Simulation summary

transition-state theory on ωB97M-V//r2SCAN+rVV10 run on a-SiO2 (4.1 OH/nm²), reaction O-[C5H13O2Si]* + Hf(MeCp)2Me(OMe) → O-Hf(MeCp)2(OMe)* + [C5H13O2Si]Me (Hf(MeCp)2Me(OMe) = methoxo(methyl)bis(methylcyclopentadienyl)hafnium) at a full inhibitor layer of trimethoxy(propyl)silane (bound by Si(nPr)(OMe)3 + H* → SiC5H13O2* + CH4O; 2.8 per nm²), 1.45 nm² cell, gas at 10 Pa (remark: not checked against measurements; from a constrained structure, not a true saddle; one patch of a glass that a learned potential made; the final products' energy is unknown; the slab has a lower form; with estimated vibrations) finished: log10 of the net rate per site in s⁻¹ at 150 °C, for this reaction in the absence of competing ones = -39.0, log10 of the net rate per site in s⁻¹ at 250 °C, for this reaction in the absence of competing ones = -32.2, log10 of the net rate per site in s⁻¹ at 350 °C, for this reaction in the absence of competing ones = -27.7